First-principles data

When the (0001) surface of BaNiTeO6 (space group P312) is calculated with band alignment (HSE06, as a correction to r2SCAN+U) (remark: a learned potential puts a cut that couldn't be used 0.21 J/m² lower), the conduction-band discontinuity ΔEC with respect to GaAs (HSE06 hybrid functional) is 2.27 eV, the HSE06 VBO for holes coming from GaAs is -0.47 eV and the lower of the electron and hole barriers from GaAs (HSE06, most stable facet) is -0.47 eV.
When AgGaTe₂ (110) (space group No. 122) is calculated with DD-RSH-CAM, as a correction to r2SCAN+rVV10, the DD-RSH-CAM ionization potential is 5.51 eV and the DD-RSH-CAM electron affinity is 3.99 eV.
We ran r2SCAN+rVV10 on Y₆GaTe₃Se₂ (space group No. 12) and found that its crystal density is 5.91 g cm⁻³, its energy relative to competing phases is -2 meV per atom, its E_coh per atom is 5.16 eV/atom and its DOS(EF) is 0.39 per eV per atom.
When V(Mg)× in wurtzite MgTe (space group No. 186) is calculated with r2SCAN+rVV10, the change in total supercell magnetisation on introducing a vacancy is 0.00 μ_B.